Calculated properties

crystal & case & functional & remark & result \\
\hline
BPSG (Si$_{28}$B$_{6}$P$_{4}$O$_{75}$ model, Si:B:P = 14:3:2) & reaction B-O + NH3 → B-NH2 + H-O of one molecule with one B-O bond, at a representative 1.35 Å B–O bond, attacked B coordinated by 3 O, leaving O by 1 B and 1 Si, B–O–Si angle 149° & r2SCAN+rVV10 & this method missed its lab check on reaction energies; the glass is a bond-switching model & reaction energy relative to the gas-phase molecule and the pristine glass (negative = exothermic) 0.14 eV \\
the reaction Ru(CH3CH(CH2)CH3)Cl(CO)3* → RuCl(CO)3* + CH3CH(CH2)CH3* on Al-terminated RuAl(100) & - & optB88-vdW//rev-vdW-DF2 & this method puts whole depositions too far uphill & reaction energy with each species adsorbed separately -0.72 eV \\
the reaction CCC* → C2* + C* on Si-terminated tetragonal WSi2(112) & - & rev-vdW-DF2 & not checked against measurements; the surface itself rearranges & reaction energy with each species adsorbed separately 0.92 eV \\
reaction TiCpCl3* + H* → TiCl3* + CpH* on Al-terminated Al3Ti(110) & - & RPBE//rev-vdW-DF2 & this method puts whole depositions too far uphill & reaction energy with each species adsorbed separately 0.13 eV \\
bare Cu(111) & reaction SiH3(NiPr2) → SiH2(NiPr2)* + H* (SiH3(NiPr2) = (diisopropylamino)silane), 0.88 nm² cell & optB88-vdW//r2SCAN+rVV10 & not checked against measurements & energy of the adsorbed products relative to the separated reactants, with surface annealing -1.14 eV \\
the reaction HCOOH* → HCOO* + H* on Mo(110) precovered with 7.1 F per nm² & 1.12 nm² cell & optB88-vdW//rev-vdW-DF2 & not checked against measurements; the layer rearranges into a higher form than its reference, and a lower one may exist & reaction energy with each species adsorbed separately -0.78 eV \\
amorphous hydrogenated silicon carbide (a-SiC:H) containing 42 at.% hydrogen (Si$_{40}$C$_{44}$H$_{60}$ model) & reaction Si-C + H2O → Si-OH + H-C of one molecule with one Si-C bond, one representative site: d(Si–C) = 1.86 Å, attacked Si neighbors 1 H + 3 C, leaving C neighbors 4 Si, ∠Si–C–Si = 95°, 104°, 109° from this bond & rev-vdW-DF2 on r2SCAN+rVV10 geometries & the same calculation in r2SCAN+rVV10 missed its lab check on reaction energies; the glass is a bond-switching model & reaction energy relative to the gas-phase molecule and the pristine glass (negative = exothermic) 0.66 eV \\
otherwise H-covered Ge(001)-2×1 & reaction Br* + H* → HBr(g) (recombinative desorption) at neighbouring atoms of two dimers in one row (Ge-Br and Ge-H), 2.56 nm² cell & HSE06-D3(BJ)//r2SCAN+rVV10 & not checked against measurements & reaction energy to the separated products 2.58 eV \\